Calculated properties

We ran HSE06 hybrid DFT on absorbed moisture (a single H2O, molecular or as two -OH groups) in amorphous indium-gallium-zinc oxide with a metal atom ratio of 2:1:1 (at a site beside a void where it rests at charge 0 as two hydroxyls, with O bonded to In at 2.14 Å, In at 2.14 Å, and O bonded to Zn at 2.06 Å, In at 2.12 Å) (remark: a learned potential made the glass; not checked against measurements, and a related check on crystals missed; one site in one model) and found that its E_2OH − E_molecule is -0.47 eV.